Simulation summary

When the elementary step CCHC(CC)CHCHCC* → CCHCCHCHCC* + C2* on Ru(0001) at an O precoverage of 7.9 nm⁻² (1.02 nm² surface supercell) is calculated with rev-vdW-DF2 (remark: the layer rearranges into a higher form than its reference, and a lower one may exist), the r‡(C–C), breaking bond is 2.10 Å, the abs(ν_imag) at the TS, rigid slab is 196 cm⁻¹, the q_Bader(ads) at the TS is -1.41 e and the ΔZPE‡ (forward) is -0.07 eV.